Computed values

| crystal | case | theory | remark | result |
|---|---|---|---|---|
| NiH(tmeda)Cl + SiCl(CH₃)₃ product channel of the gas-phase Ni(tmeda)Cl₂ + SiH(CH₃)₃ reaction | tmeda: tetramethylethylenediamine | ωB97M-V//ωB97X-D3(BJ) | not checked against measurements; a ground state's spin is unsure | enthalpy change from reactants to products at 298 K 52.6 kJ mol⁻¹; ΔG_rxn (100 °C, 1 bar) 49.4 kJ mol⁻¹; ΔG_rxn (200 °C, 1 bar) 48.3 kJ mol⁻¹; ΔG_rxn (300 °C, 1 bar) 47.2 kJ mol⁻¹; ΔG_rxn (400 °C, 1 bar) 45.9 kJ mol⁻¹ |
| the reaction AlH3(N(CH3)3)* → AlH3* + N(CH3)3* on Al-terminated Al3Ti(110) precovered with 10.0 Cl per nm² | 1.4 nm² cell | RPBE//rev-vdW-DF2 | the layer has a lower arrangement that the search missed; the barrier may be too high, as the path starts above the reactants' lowest state; the saddle has no imaginary mode on a rigid slab; the surface itself rearranges; the layer rearranges into a higher form than its reference, and a lower one may exist; may include a further rebuilding of the surface | transition-state energy relative to the gas-phase reactant 2.02 eV; change in transition-state energy from the clean surface, with both energies relative to the gas 2.19 eV |
| pristine (110) surface of rutile TiO₂ | ordered monolayer of the thiol C2H6S (R-SH → RS* + H*, R = ethyl, H* on a surface anion), grafting density 5.23 molecules/nm², 2 per simulation cell | rev-vdW-DF2 | this kind of calculation missed its lab check; sensitive to the slab's thickness; such changes were mostly too negative; not every molecule is bonded to the surface; protons moved, so the layer isn't quite the equation's product | ΔWF upon coating (vacuum-level offset, band bending not included) -0.32 eV |
| interstitial Co in Si-rich a-SiN:H (13 at.% H) | q = 0, average of the lowest-energy sites of the cells | r²SCAN | the glass is a bond-switching model | M_tot 2 μ_B |
| clean Rh(111) | C atom (in a molecule with no bond to the surface; bonded to H, N and 2 C; one of 2 alike) of intact adsorbed SiH3(NiPr2), θ = 1.01 nm⁻² | r2SCAN on r2SCAN+rVV10 geometries | at best metastable, as a reacted form is lower | initial-state Bader charge of C (no core hole) 0.42 e; Bader charge on core-ionised C, counting the hole's positive charge -0.71 e; Bader electrons gained by the adsorbate upon core-hole creation (overestimates the charge transfer) 0.36 |
| unpassivated Si(111) surface in the 2×2 adatom–rest-atom structure | surface Si atom (bonded to 3 Si, and to S of the adsorbate; 0.2 Å above the adsorbate-free surface's top heavy atom) beside reacted EtSH (split into C2H5S (on Si) and H (on Si)), θ = 0.65 nm⁻² | r2SCAN on r2SCAN+rVV10 geometries | the real surface's full reconstruction is left out; other products may be lower | initial-state Bader charge of Si (no core hole) 0.73 e; Bader charge on core-ionised Si, counting the hole's positive charge -0.38 e |
| reaction Ti(N(CH3)2)3(Cp)* → Ti(N(CH3)2)2(Cp)* + N(CH3)2* on Si-terminated C54-TiSi2(111) precovered with 8.8 Cl per nm² | simulation cell of 1.82 nm² in the surface plane | r2SCAN+rVV10//rev-vdW-DF2 | the same calculation in rev-vdW-DF2 missed its lab check on clean surfaces' barriers; the surface itself rearranges; the layer rearranges into a lower form than its reference; an adsorbed state may be short-lived; counts from the reactant's rearranged layer; the top may be too high, as its layer is in a higher form than the reactant's; may include a further rebuilding of the surface | forward activation barrier from the adsorbed reactant 0.85 eV |
| H-elimination step cyclo[CH₂CH₂CH₂CH₂CH₂CH]* → cyclo[CH₂CH₂CH₂CH₂CHCH]* + H* on an Ir(100) slab | - | harmonic transition-state theory on RPBE//rev-vdW-DF2 | - | lg(k_fwd/s⁻¹) at 200 °C 8.9; lg(k_fwd/s⁻¹) at 300 °C 9.6; lg(k_fwd/s⁻¹) at 400 °C 10.1; 300 °C reverse rate constant per site at unit coverages, log10(k/s⁻¹) 5.0 |